Calculated properties

Within r2SCAN, La8PdIn2 in Immm is found to have a nearest-neighbour La–Pd distance of 2.94 Å, a NN La–La separation of 3.32 Å and a nearest-neighbour La–In distance of 3.42 Å.
V6C3N in R3, rhombohedral was studied in r2SCAN, where its nearest-neighbour V–N distance equals 1.97 Å and its nearest-neighbour V–C distance equals 1.98 Å.